First-principles data

1. VMoCo2Si2 [P-4m2]: SCAN (remark: doubtful: it includes the strain energy of another functional's geometry) energy of mixing from VCoSi and MoCoSi in the F-43m structure 2.532 meV/atom